- Au5AgSb (P4/mmm), -3% biaxial strain in the (100) plane: SCAN+rVV10 electronic DOS in a window of about ±0.2 eV centered on the Fermi energy 0.377 states/eV per atom, energy relative to the unstrained structure 9.398 meV per atom, average of the two in-plane principal stresses (tension taken as positive) -2.679 GPa
- C₄Cl₃CoO₄Si (#146): r2SCAN+rVV10 average electron effective mass 6.66 mₑ
- NpP (#194): HSE (remark: doubtful: it relaxed to a cell whose proportions differ from the given one's by over 8%) magnetic moment per atom 2.00 Bohr magnetons per atom
- HgCu₂SbS₄ (#121): N12 electronic DOS in a window of about ±0.2 eV centered on the Fermi energy 0.417 states/eV per atom
- CaMgCo₂Si₂ (#164): PET-OMat-S (machine-learned potential) volume per atom 16.3 Å³/atom
- In₃AlP₃As (#156), (0001)-plane biaxial strain: -2.25%, cell clamped out of plane: r2SCAN+D4 direction-averaged hole mass mh (harmonic mean) 0.241 mₑ, energy relative to the unstrained structure 14.45 meV per atom, average of the two in-plane principal stresses (tension taken as positive) -4.288 GPa
- LiNbCl6 (R-3): vdW-DF-cx (remark: without LO-TO splitting) highest Γ-point phonon frequency 364 cm⁻¹
- Hf2PdSi2 (C2/m): MACE-MPA-0 (machine-learned potential) volume per atom 16.7 Å³/atom
- Co₄Pd₅PtNi₂ (#1), P1 ordering, 35% unlike pairs: PET-OMat-S (machine-learned potential) energy relative to the P1 ordering with 40% unlike pairs 0.037 meV per atom
- C₅H₈N₄O₄ (#9), at a pressure of 6 GPa: DSH calculated VBM–CBM gap 6.59 eV
- Ce₂AsCl₂I (#99): LAK (remark: doubtful: it includes the strain energy of another functional's geometry) E_f -1.94 eV/atom
- KCN (#9), at a pressure of 0.5 GPa: DD-PBE0 calculated VBM–CBM gap 10.04 eV